Computed values

* perovskite CaTiO3 supercell of 8 formula units with 1 Ti replaced by Sc and another 1 by Nb, most stable configuration found, fully relaxed, P1 symmetry, pseudocubic a ≤ b ≤ c: PBEsol on r²SCAN+rVV10 geometries (remark: this method missed its lab check) optical permittivity along a 5.86, optical permittivity along b 5.88, optical permittivity along c 5.80
* Si-N bond scission by aqueous HCl in Si(NH2)3-NHSiH3 (a model cluster for Si3N4), extra explicit H2O: 3, etchant: 1 mol/L, preassociated, mechanism: associative: DLPNO-CCSD(T)/CBS//B3LYP-D4 plus ωB97M-V/SMD solvation (remark: this method missed its lab check) Gibbs energy of the reactant complex relative to the separated reactants (25 °C) -35.3 kJ/mol, Gibbs energy of the first transition state relative to the separated reactants (Si-Cl forms, 25 °C) 32.2 kJ/mol, Gibbs energy of the intermediate relative to the separated reactants (adduct, 25 °C) 23.3 kJ/mol, Gibbs energy of the second transition state relative to the separated reactants (Si-N breaks, 25 °C) 30.2 kJ/mol, Gibbs energy of the product complex relative to the separated reactants (25 °C) -48.2 kJ/mol
* amorphous InGaZnO4 quenched at 270 K/ps, O atom (bonded to 3 In; to 4 In without the defect; 3.50 Å from the defect) at interstitial H (charge -1; as H on metal; nearest metals Zn at 1.7 Å, In at 1.8 Å, Ga at 2.5 Å, Zn at 3.3 Å and Zn at 3.3 Å): DFT-r2SCAN (remark: not checked against measurements; a learned potential made the glass; usually not the lowest form at this charge; without the cell's charged background, about 0.2 eV higher per unit of positive charge; with the core hole its sign may differ) initial-state O 1s binding-energy shift (relative to its element's mean in the defect-free film) -0.20 eV, initial-state O 1s binding-energy shift (relative to the same atom without the defect) -0.03 eV
* α-Al2O3 (surface orientation (0001), no adsorbates), ordered monolayer of the thiol C8H18S (R-SH → RS* + H*, R = octyl, H* on a surface anion): optB88-vdW on rev-vdW-DF2 geometries (remark: this kind of calculation missed its lab check) packing density with the lowest energy per molecule (out of 2.56, 3.41 and 5.11) 2.56 molecules/nm²
* 6-atom tantalum nucleus on the clean distorted cubic TaN(100) surface, best structure from the search, no reaction with the substrate: RPBE (remark: the same calculation in r2SCAN+rVV10 missed its lab check; rests on an intact structure that is metastable against reacting with the surface; a soft, vacancy-free slab, unlike the real crystal) binding energy per atom against isolated adatoms (positive if bound) 1.81 eV, energy to detach one atom as an isolated adatom 2.68 eV, energy per atom relative to the bulk metal 1.34 eV, binding energy per atom against free atoms (positive if bound) 6.13 eV, energy to split into adsorbed clusters of 3 and 3 atoms 3.67 eV
* SiHOC(CH3)(CHC(CH3)(O))(ads) → SiOC(CH3)(CHC(CH3)(O))(ads) + H(ads) on Rh(111): rev-vdW-DF2 Si-H distance in the transition state (breaking bond) 1.96 Å, magnitude of the transition state's imaginary frequency (rigid slab) 280 cm-1, net Bader charge on the adsorbate in the transition state 0.48 e, zero-point correction to the forward barrier -0.08 eV
* hcp Ru(0001) / Ta-terminated rocksalt TaN(111) (3 atomic planes) / hcp Ru(0001), bottom-to-top order, 4:3:4 commensurate interface supercell (surface cells per layer), max. strain 0.3%, layer-to-layer twist of close-packed rows 30°, then 30°: PBEsol + Landauer transport (remark: the same calculation in r2SCAN missed its lab check on sharp joins of pure metals; an idealized interface) specific resistance 0.889 fΩ m², mean electron reflection probability 59.6 %, Landauer conductance per area 0.6702 ×10¹⁵ S/m²
* an isolated pair of neutral O and Cr atoms, lowest electronic state found, relative to the separate atoms: scalar-relativistic Hartree-Fock (remark: not checked against measurements) interaction energy (0.125 Å apart) 9519.0 eV, interaction energy (0.15 Å apart) 6937.5 eV, interaction energy (0.2 Å apart) 3979.9 eV, interaction energy (0.25 Å apart) 2464.1 eV, interaction energy (0.3 Å apart) 1628.9 eV, interaction energy (0.35 Å apart) 1137.1 eV
* silicon [Fd-3m, cubic], sulfur at a substitutional silicon site at the extrinsic stacking fault on the (111) plane, 0 charge state, referenced to the corresponding site in the bulk: r²SCAN (VASP) (remark: not checked against measurements) site energy (1.2 Å from the fault's middle, in cubic stacking) -0.089 eV, site energy (2.0 Å from the fault's middle, in hexagonal stacking) 0.053 eV, site energy (4.3 Å from the fault's middle, in hexagonal stacking) 0.041 eV, site energy (5.1 Å from the fault's middle, in cubic stacking) -0.112 eV, site energy (13.8 Å from the fault's middle, in cubic stacking) 0.007 eV
* rhodium silicide [Pnma, orthorhombic], 0.2 at.% Si-rich: r²SCAN + dilute-defect thermodynamics (remark: this method missed its lab check on diffusion in compounds) effective activation energy at 300 °C of diffusion by the Si vacancy, formation plus migration (along c) 5.32 eV, effective activation energy at 300 °C of diffusion by the Si interstitial, formation plus migration (along c) 1.92 eV
* Nb_Si defect in the terminating Si plane of the C54 TiSi2(111) surface, lattice parameters a < b < c, Nb moves off the lattice site on relaxation: rev-vdW-DF2 (remark: this method missed its lab check on pure metals; the clean surface is partly reconstructed) substitution energy (Nb taken from solid Nb, Si returned to solid Si) 1.48 eV, segregation energy (from the like site 4.4 Å deep, negative if this site is favored) 0.02 eV
* rutile titanium dioxide, substitutional Ga impurity at the Ti site, charge 0, spin 1/2, about C1 symmetry, nucleus: O with 3 Ti at 1.92 to 2.04 Å, 2.74 Å from the atom with the most spin, mean of 2 alike: DD-PBE0 on HSE06 geometries isotropic ¹⁷O hyperfine coupling a -3.05 MHz, axial ¹⁷O hyperfine coupling b (A∥ = a + 2b) -4.66 MHz, quadrupole coupling eQVzz/h of ¹⁷O 1.53 MHz, net spin on the atom (in its Voronoi cell) 0.026 electrons
* a-In–Ga–Zn–O with cation ratio In:Ga:Zn = 10:1:1, O atom (bonded to 3 In and 1 Ga at 1.84 to 2.28 Å), no defects, quench #2: r²SCAN with semicore states (remark: such values missed their lab check; a learned potential made the glass) quadrupole coupling C_Q of ¹⁷O 1.98 MHz
* hydroxylated monoclinic HfO2(-111), with 2.3 terminal OH and 2.3 bridging OH per nm², gain peak (mostly the N-H stretch of NH bonded to C and Hf) in the infrared difference spectrum (after less before, reacting groups only, field normal to the surface, 20 cm-1 line width) of the step OH* + aniline → NHPh* + H2O, 1.3 nm² cell: r²SCAN+rVV10 (remark: not checked against measurements; the product may have lower forms) infrared intensity gained (per cell, as that of one line of the same height) 1.4 km/mol
* Co(cyclo[CCHCHCHCH]) adsorbed on Si-terminated CoSi2(111) precovered with 2.0 Co(Cp) per nm², surface cell area 1.49 nm²: rev-vdW-DF2 (remark: this method missed its lab check on clean surfaces; the clean surface's cell may differ in width) change in adsorption energy from the clean surface (positive if weaker) 0.28 eV
* Ti-doped tetragonal HfO2 (P42/nmc) with 6.25% of the cation sites substituted, in-plane cell vectors of the polar phase's (001) plane scaled by -1% biaxial strain, own orientation of lowest energy, one special quasi-random Hf30Ti2O64 cell: HSE06 on r²SCAN+rVV10 geometries (remark: the same calculation in r2SCAN+rVV10 missed its lab check; the tetragonal cell is distorted, and is tetragonal only on average) energy relative to the polar Pca21 film 49.1 meV per formula unit